BaBi2F8 [C2/m], (110) surface, ending in F over BiF, from the bulk band edges / DFT-r2SCAN / electron affinity: 2.16 eV
YAgTe2(10-12) [P3m1], top layer Te, then Y, from the bulk band edges / r²SCAN+rVV10 / electron affinity: 3.83 eV